- hydroxylated alpha-phase Al$_{2}$O$_{3}$ (0001) with 15.3 × 10¹⁴ bridging OH groups per cm², Br atom (no bond to the surface; accepting 3 H bonds from O) of reacted HBr (split into Br (with no bond to the surface) and H (on O)), coverage 0.73 × 10¹⁴ cm⁻²: PBEsol ΔSCF on r2SCAN+rVV10 geometries (remark: its lab check passed, but had no case like this; other products may be lower) Br 3d5/2 XPS peak position on a binding-energy scale zeroed at the adsorbate-free surface's vacuum level and calibrated with one measured line 72.23 eV
- freestanding HfO$_{2}$ membrane with (101) faces and 6 cation layers, derived from the tetragonal P42/nmc polymorph, indexed on a 3.6 × 3.6 × 5.2 Å cell, bare, doped with 1 Y for Hf and 1 interstitial H per 45 Å² cell, dopants in the middle layers: r2SCAN+rVV10 (remark: not checked against measurements; the doped film is only metastable; the k-mesh can miss a band edge) higher of the two faces' vacuum levels minus the valence band edge energy 7.14 eV, ionisation potential referenced to the lower of the two faces' vacuum levels 6.98 eV, depth of the conduction band minimum below the higher of the two surface vacuum levels 2.58 eV, electron affinity relative to the lower of the film's two vacuum levels 2.42 eV, calculated bandgap energy (counting any surface states) 4.56 eV
- diamond-cubic germanium in Fd$\bar{3}$m, no. 227, Cu$_{\mathrm{i}}$ center, chemical potentials referenced to the elemental phases: r2SCAN with HSE06 band edges (remark: an unsure finite-size correction; a lower state may be missing; not checked against measurements) formation energy for E$_{F}$ in the middle of the band gap 1.89 eV, most stable charge state with the Fermi level at midgap 1 e
- clean (110) surface of tungsten, reaction HfCl4 → HfCl3* + Cl*, supercell area of 1.13 nm²: optB88-vdW//r2SCAN+rVV10 (remark: r2SCAN+rVV10 missed its lab check on barriers) activation barrier from the adsorbed state 0.26 eV, transition-state energy relative to the separated reactants -2.44 eV
- amorphous silicon oxycarbide with 9% C and no H (modelled as Si42C10O64), reaction Si-C + H2O → Si-OH + H-C of one molecule with one Si-C bond, at one 1.87 Å bond picked as typical, with the attacked Si bonded to 2 O and 2 C, and the leaving C to 4 Si at angles of 101°, 105° and 127° to the bond: rev-vdW-DF2 on r2SCAN+rVV10 geometries (remark: the same calculation in r2SCAN+rVV10 missed its lab check on reaction energies; the glass is a bond-switching model) reaction energy relative to the gas-phase molecule and the pristine glass (negative = exothermic) 1.35 eV
- gaseous Al(MeCp)I2, 10 Pa in a N$_{2}$ background of 100 Pa: unimolecular rate theory on ωB97M(2)//PBE0-D3(BJ) (remark: the same calculation in ωB97M-V missed its lab check on main-group rates) log10 of the upper-bound overall first-order rate of one-step unimolecular decomposition in s⁻¹ at 100 °C -17.5, log10 of the upper-bound overall first-order rate of one-step unimolecular decomposition in s⁻¹ at 200 °C -11.1, log10 of the upper-bound overall first-order rate of one-step unimolecular decomposition in s⁻¹ at 300 °C -6.9, log10 of the upper-bound overall first-order rate of one-step unimolecular decomposition in s⁻¹ at 400 °C -4.0, temperature at which the upper bound on the total single-step unimolecular decomposition rate constant reaches 0.01 s⁻¹ 485 °C
- an isolated pair of neutral Cl and Ge atoms, lowest electronic state found, head-on collision, by centre-of-mass energy: scalar-relativistic LDA (remark: not checked against measurements) apsis of the collision at 1000 eV 0.510 angstrom, apsis of the collision at 3000 eV 0.3378 angstrom
- Al-doped 3C-SiC (F-43m) with 3.7% of the C sites substituted (1.8×10²¹ cm⁻³), neutral dopants in a periodic supercell, undoped r2SCAN lattice parameters, without SOC: TASK on r2SCAN geometries (remark: not checked against measurements) band velocity relative to the undoped band's (corrected for the array's band folding, valence band, at the level that one hole per dopant would reach) 0.67, Bloch character retained by the unfolded valence band at the energy to which one hole per dopant would empty it 63 %, share of the band on Al (valence band, at the level that one hole per dopant would reach) 1.5 %, share of the band on the replaced atom before doping (valence band, at the level that one hole per dopant would reach) 2.7 %
- α-cristobalite SiO2(101) with 4.9 single silanols per nm², band of the bend of CH bonded to two C and Hf (mixed with the Si-O stretch of OH bonded to Si; the 5th highest in wavenumber of 6 such; 2 modes per cell) at the reacting site after the step O-H* + HfCp(NMe2)3 → O-Hf(C5H5)(NMe2)2* + HNMe2, 1.6 nm² cell: r2SCAN+rVV10 (remark: the product may have lower forms) proportion of the band due to the named motion 62 %
- cobalt (0001) bearing a complete H adlayer in the fcc positions, surface Co atom (bonded to 3 H and 9 Co; level with the surface's top heavy atom; one of 16 alike): RPBE ΔSCF on r2SCAN+rVV10 geometries (remark: its calibration, in a metal, may not carry over; about the mean of a spin-split line) Co 2p3/2 binding energy (referenced to the Fermi level, calibrated to one measured line) 778.26 eV
- elementary step CF$_{2}$CCHCCF* + * → CCCHCCF$_{2}$* + F* on θ-CuAl$_{2}$(001) with Al termination: RPBE//rev-vdW-DF2 (remark: the saddle has no imaginary mode on a rigid slab; the saddle is mainly another motion than the bond's breaking) forward barrier E$_{a}$,fwd, referenced to the adsorbed reactant 0.21 eV, TS energy vs. gas-phase reactant -3.11 eV
- fcc Cu(111) / D022 Al3Ti(112) junction, stacking from bottom to top, 15:3 coincidence cell, strain ≤ 2.2%, close-packed rows rotated by 11° from one crystal to the next: r²SCAN (remark: this method missed its lab check; an idealized interface; it has moments that may be an artifact) work of adhesion between lower copper and upper Al$_{3}$Ti 2.78 J m⁻²